Simulation summary

Task: estimate the r2SCAN meta-GGA result for Ba2Ag2NiO2Se2 (I4/mmm).
Answer: theoretical density 6.88 g/cc, energy relative to competing phases 62 meV per atom and cohesion energy 4.26 eV/atom

Task: estimate the r2SCAN meta-GGA result for Li5GdAg4 (C2/m).
Answer: ΔE_f -0.14 eV/atom

Task: estimate the r2SCAN meta-GGA result for RbZn4SbAs2 (P4mm).
Answer: theoretical density 5.37 g/cc, energy relative to competing phases 15 meV per atom, cohesion energy 2.19 eV/atom and density of states at the Fermi level 0.08 per eV per atom

Experimentally, CsTaCl6 (phase not stated) has a formation enthalpy of -1.8267 eV/atom (single crystal, 298 K).
Task: estimate the rev-vdW-DF2 result for CsTaCl6 (C2/c).
Answer: ΔE_f -1.77 eV/atom